{"compound": "GeAs₂Te₄", "space_group": "R-3m, no. 166", "method": "r2SCAN with spin-orbit coupling", "band gap calculated with r2SCAN including spin-orbit coupling [eV]": 0.24}
{"compound": "PbKSb", "space_group": "P6₃mc, no. 186", "method": "r2SCAN with spin-orbit coupling", "band gap calculated with r2SCAN including spin-orbit coupling [eV]": 0.22}
{"compound": "MnP-type iron(II) sulfide", "system": "spins: a", "method": "r2SCAN with spin-orbit coupling", "band gap calculated with r2SCAN including spin-orbit coupling [eV]": 0.00}